compound  space group  system  theory  E_form [eV atom⁻¹]
MgMn5Te8  P-3m1, #164  -  r2SCAN+rVV10  -0.47
BLi2N3Sr2  P-6m2, #187  -  r²SCAN  -0.84
Br2IInSn  Cm, #8  -  r²SCAN  -0.67
KMo2O6  P4/m, #83  -  r²SCAN  -2.19
CsNbF6 (cesium hexafluoroniobate)  R3m, #160  -  GGA-PBE  -3.16
LiFeMoO4Cl  P21/m  -  r²SCAN  -1.95
Co2KSn2  I4/mmm, #139  -  r²SCAN  0.06
Al2KMgP3  P42/mmc, #131  -  r²SCAN  -0.68
GdCo3B  Pm-3m  -  r²SCAN  -0.12
Au2Cl6CsRb  I-4m2, #119  -  r2SCAN+D3  -1.28
NaO4V2  C2/m, #12  -  r2SCAN+U  -2.39
BiF6Lu  P-6m2, #187  -  HSE06  -3.24
Al2Cs3H5  Cmmm, #65  -  HSE06  -0.18
BeN3VZn  Cc, #9  -  r2SCAN+rVV10  -0.88
HKO2V2  P-3m1, #164  -  r²SCAN  -1.54
K2FeIO6  P-3m1  -  r2SCAN+U  -1.20
GeKNdS4  P21, #4  -  HSEsol  -1.42
MnO4PRb  Pna21, #33  -  r2SCAN+U  -2.48
Mg4Ag3  P63/m  -  r²SCAN  -0.14
Au3Mg2Pt  P4/mmm, #123  -  r²SCAN  -0.51
Rb34S24Sr7  P1, #1  -  r²SCAN  -1.44
Hf2LuO8Ta  I-42m, #121  -  r²SCAN  -3.63
S4TiTl4  Cc, #9  -  GGA-PBE  -0.74
B6LuTaTi  P-6m2, #187  -  r²SCAN  -0.92
Rb2AlF5 (rubidium pentafluoroaluminate)  P4/mmm, #123  -  GGA-PBE  -3.22
CoFeTe2  P-3m1, #164  non-spin-polarized  r2SCAN+rVV10  0.20
BaSi3  I4/mmm  -  GGA-PBE  -0.19
Cl6KMn4N  F-43m, #216  -  r2SCAN+U  -1.42
BeH4Na2  Fddd, #70  -  GGA-PBE  -0.21
AlFO4Sr3  I4/mcm, #140  -  r²SCAN  -3.35
HgMoTe  P63/mmc, #194  -  r2SCAN+rVV10  -0.12
LiMgO4VZn  P41, #76  -  r2SCAN+U  -2.38